| Crystal | Symmetry | System | Method | Remark | Result |
|---|---|---|---|---|---|
| monoclinic Au1 La1 S3 | P21/m | - | PBEsol+D3(BJ) | doubtful: it includes the strain energy of another functional's geometry | heat of formation -1.15 eV per atom |
| trigonal Hg2 Se3 Zn1 | P3m1 | - | DFT-LDA | - | calculated band gap 0.00 eV |
| rhombohedral Ga1 In2 N7 Sc4 | R3m | - | DFT (PBEsol) | - | total (electronic + ionic) dielectric constant 47.6 |
| O3-NaScO2 | - | - | PET-OMAD-S (machine-learned potential) | - | bulk modulus K 105 GPa |
| trigonal Al1 In1 O6 W1 | P-31c | - | BEEF-vdW | - | atomic volume 11.4 Å³/atom |
| triclinic B2 S6 Si1 Sr1 | P1 | - | DFT (PBEsol) | - | lowest optical phonon frequency at Γ (imaginary shown as negative) 76.25 1/cm; direction-averaged optical dielectric constant 6.228; directionally averaged long-wavelength refractive index 2.496 |
| rhombohedral As2 Na4 Sr1 | R-3m | - | r2SCAN+SOC | - | calculated minimum direct band gap 1.009 eV |
| tetragonal Br2 Cl1 In1 Mg1 | P4/mmm | +2% axial strain in the [110] direction | SevenNet-0 (machine-learned potential) | without LO-TO splitting | highest Γ-point phonon frequency 280 1/cm |
| CoFI | P21/m | - | PBEsol+DMFT | - | largest screened d-shell local moment in the paramagnetic phase 2.921 μB; max. d-shell μ_inst 2.936 μB |
| Be2SrAs2 | P-3m1 | - | HSE12 | - | calculated band gap 1.36 eV |
| monoclinic Mo1 Te6 Ti1 V1 | Cm | - | r2SCAN+rVV10 | - | density of states within about 0.4 eV of the Fermi energy 0.531 states/eV per atom; highest zone-center phonon frequency of the computed cell 296.8 1/cm |
| Be3Hg5S6Se2 | P3m1 | - | HSE06 hybrid DFT | - | calculated minimum direct band gap 0.344 eV |